Simulation summary

Within HSE06, trigonal Ba3FeSn2O9 in No. 164 (at 10 GPa) is found to have a theoretical band gap of 0.0 eV.